First-principles data

SiOCH, modeled as methylated amorphous SiO₂ with 2.8 Si-CH₃ and 1.4 OH per nm², reaction OH* + EtSH → SEt* + H2O (EtSH = ethanethiol), at a gas pressure of 10 Pa, in a 1.45 nm² simulation cell by transition-state theory on r²SCAN+rVV10 (remark: this method missed its lab check on sticking probabilities; one patch of a glass that a learned potential made; the slab may have a lower form; with estimated vibrations) => log10(net TOF / s⁻¹) at 150 °C, without competing reactions -12.9, log10(net TOF / s⁻¹) at 250 °C, without competing reactions -10.5, log10(net TOF / s⁻¹) at 350 °C, without competing reactions -8.9, log10(net TOF / s⁻¹) at 450 °C, without competing reactions -7.7
OH-terminated amorphous HfO₂ (6.7 OH nm⁻²), reaction C2H5O* + H2 → EtOH + H* at a full inhibitor layer of ethanol (bound by EtOH + OH* → C2H5O* + H2O; 5.9 per nm²), at a gas pressure of 10 Pa, in a 1.19 nm² simulation cell by transition-state theory on optB88-vdW//r²SCAN+rVV10 (remark: r2SCAN+rVV10 missed its lab check on layers' densities and losses; one patch of a glass that a learned potential made; the reference surface relaxed to a lower form) => log10(net TOF / s⁻¹) at 150 °C, without competing reactions -13.8, log10(net TOF / s⁻¹) at 250 °C, without competing reactions -9.8, log10(net TOF / s⁻¹) at 350 °C, without competing reactions -7.2, log10(net TOF / s⁻¹) at 450 °C, without competing reactions -5.6
amorphous Al2O3 with 7.2 OH per nm², reaction Mo(CO)6 → Mo(CO)5* + CO at a full inhibitor layer of ethanethiol (bound by EtSH + OH* → C2H5S* + H2O; 4.5 per nm²), less one molecule per cell,, 1.11 nm² cell, gas at 10 Pa by transition-state theory on rev-vdW-DF2//r²SCAN+rVV10 (remark: not checked against measurements; one patch of a glass that a learned potential made; the slab has a lower form; with estimated vibrations) => log10(net TOF / s⁻¹) at 150 °C, without competing reactions -9.6, log10(net TOF / s⁻¹) at 250 °C, without competing reactions -7.9, log10(net TOF / s⁻¹) at 350 °C, without competing reactions -6.8
amorphous Ta2O5 with 4.7 OH per nm², reaction [C2H3O2]H* + Hf(NMe2)4 → [C2H3O2]Hf(NMe2)3* + HNMe2 (Hf(NMe2)4 = tetrakis(dimethylamido)hafnium) at a full inhibitor layer of acetic acid (bound by AcOH + OH* → C2H3O2* + H2O; 3.9 per nm²), less one molecule per cell,, 1.27 nm² cell, gas at 10 Pa by transition-state theory on HSE06-D3(BJ)//r²SCAN+rVV10 (remark: not checked against measurements; one patch of a glass that a learned potential made; the slab has a lower form; with estimated vibrations) => log10(net TOF / s⁻¹) at 150 °C, without competing reactions 4.0, log10(net TOF / s⁻¹) at 250 °C, without competing reactions 2.3, log10(net TOF / s⁻¹) at 350 °C, without competing reactions 0.9